First-principles data

Calculations on rhombohedral Na$_{3}$SSe$_{3}$V in R3m with DFT-PBEsol (remark: doubtful) yield a hole mass (harmonic mean over directions) of 3.880 m_e. Calculations on orthorhombic Ru$_{10}$TaTi in Pmmm with DFT-PBEsol yield a density of states within about 0.4 eV of the Fermi level of 1.021 states/eV per atom. Calculations on hexagonal CoGeY in P6$_{3}$/mmc (with the lattice vectors of UCoGe) with DFT-PBEsol yield a mean distance to the nearest neighbour of 2.631 Å and a mean distance from the Y site to its 14 nearest neighbours of 2.892 Å. With DFT-r2SCAN, we obtain for rhombohedral ordered PbZnS$_{0.5}$Se$_{1.5}$ in R3m a density of 5.929 g/cm³, a mean distance to the nearest neighbour of 2.583 Å, a lattice constant a of 4.020 Å, a lattice constant c of 48.88 Å and a mean distance from the Pb site to its 4 nearest neighbours of 2.953 Å.